DFT results

formula & symmetry & system & functional & result \\
\hline
Ni$_2$Al$_3$ & No. 166 & +2% uniaxial strain along [0001] & PW91 & DOS near E$_F$ (about ±0.2 eV) 0.653 states/eV per atom \\
NiClI & No. 160 & - & PBE+D3(BJ) & lowest optical phonon frequency at Γ (imaginary shown as negative) 110.4 cm^-1 \\